DFT results

AuGaNI (#160) / rev-vdW-DF2 / volume 21.2 Å³/atom
Y2Sc2InN5 (R3m), -2.25% uniaxial strain along [0001] / DFT-PBEsol / lattice constant a 3.331 Å / lattice constant c 39.12 Å / density 5.998 g/cm³ / mean distance to the nearest neighbour 2.304 Å / shortest distance from Y to its first shell of neighbours 2.348 Å / longest distance from Y to its first shell of neighbours 2.391 Å